Calculated properties

(H3O)H2OF (C2/m) by r2SCAN+rVV10 → ΔEf -1.21 eV per atom
NH4Cl3 (R3m) by optB86b-vdW → mass per unit volume 1.90 g cm⁻³, formation energy with respect to competing phases 19 meV atom⁻¹
orthorhombic Cs2SrH2F2 (Pbam, no. 55) by r2SCAN+rVV10 (remark: with a line 98% as strong at 587 cm⁻¹) → frequency ω of the phonon with the highest infrared intensity 548 cm-1
orthorhombic NaGe2N3 (Cmc2_1, no. 36) by hybrid DFT (HSE06) → computed minimum vertical gap between the valence and conduction bands 4.17 eV, mass per unit volume 4.79 g cm⁻³, formation energy with respect to competing phases -143 meV atom⁻¹
rhombohedral GeBiAt (R-3m, no. 166) by rev-vdW-DF2 → volume per atom 36.5 A^3/atom
BaCuScTe3 (Cmcm) by r2SCAN, of the electrons alone, at long wavelengths → n_max − n_min 0.361, refractive index 3.100
LuYCd2 (Fm-3m) by DFT (r2SCAN) → net magnetization 0.00 μB per atom
AsBrCl4 (P-43m) by rev-vdW-DF2 → computed E_gap 0.86 eV